the gas-phase dissociative electron attachment e⁻ + MgCl(OtBu) → MgCl + OtBu⁻ by PBE0-D3(BJ)//ωB97X-D3(BJ) (remark: not checked against measurements) => thermochemical threshold at 0 K 2.19 eV
gas-phase dissociative ionization e⁻ + Ti(NEt2) → Ti⁺ + NEt2 + 2 e⁻ by CCSD(T)//ωB97X-D3(BJ) (remark: not checked against measurements; a ground state's spin is unsure) => thermochemical threshold at 0 K 9.93 eV
dissociative electron ionisation of an isolated AlHBr molecule into AlH⁺, atomic bromine and 2 outgoing electrons by CCSD(T)//ωB97X-D3(BJ) (remark: not checked against measurements) => thermochemical threshold at 0 K 11.19 eV
dissociative electron attachment to gas-phase OsOF yielding OsF⁻ + O by B2GP-PLYP-D3(BJ)//ωB97X-D3(BJ) (remark: not checked against measurements) => thermochemical threshold at 0 K 4.57 eV